Computed values

According to DFT (r2SCAN), Co3NiPdPtCu4 (P4/mmm, no. 123) has a density of 10.98 g/cc, an energy relative to competing phases of 28 meV/atom, a crystal binding energy relative to isolated atoms of 4.49 eV/atom and a density of states at the Fermi energy of 0.57 per eV per atom.
At the DFT (r2SCAN) level, Ba2Au2Ge15 (I-4) shows a density of 6.04 g/cc, a crystal binding energy relative to isolated atoms of 3.79 eV/atom and a density of states at the Fermi energy of 0.30 per eV per atom.
At the G0W0 with spin-orbit coupling level, HgBF4 (R-3m, no. 166) shows a computed bandgap energy of 5.85 eV.
At the DFT (r2SCAN) level, Zn7Be5Si6O24 (P1) (gap: HSE06, wavelength: 266, thickness: 500) shows a computed Kane energy E_P of the lowest direct interband transition of 0.38 eV.
According to DFT (r2SCAN), W2Ga3Si (Cmce) (no spin) has a density of 9.86 g/cc, a crystal binding energy relative to isolated atoms of 4.82 eV/atom and a density of states at the Fermi energy of 0.43 per eV per atom.
At the DFT (r2SCAN) level, V2Cr2C3(10-14) surface (R-3m, no. 166) shows a work function φ of 4.04 eV.
At the DFT (r2SCAN) level, CaMoFe (P2_1/m, no. 11) shows a V/N of 20.4 Å^3/atom.
According to DFT (r2SCAN), MgVBe2 (P4/mmm, no. 123) has a V/N of 12.4 Å^3/atom.
According to r²SCAN+U+rVV10, VSeF2 (P21/c) has a computed bandgap energy of 1.02 eV.
According to r²SCAN0, Ca5La2O6 (R-3m, no. 166) has a computed direct gap E_g^dir of 0.81 eV, a density of 4.52 g/cc and an energy relative to competing phases of 84 meV/atom.
At the r²SCAN+DMFT at 600 K with J = 0.7 eV and a fixed double counting, paramagnetic level, Co3Se4 (C2/m, no. 12) (j: 0.7, double counting: fixed, bands: r2scan, kelvin: 600) shows a paramagnetic DMFT band gap of 0.0 eV, a largest long-lived local moment of the paramagnet along a single axis from dynamical mean-field theory of 0.70 Bohr magnetons and a largest single-axis instantaneous local moment from dynamical mean-field theory of 1.45 Bohr magnetons.
According to DD-r²SCANH with spin-orbit coupling, LiCuIn2Te4 (I-4, no. 82) has a computed bandgap energy of 1.45 eV.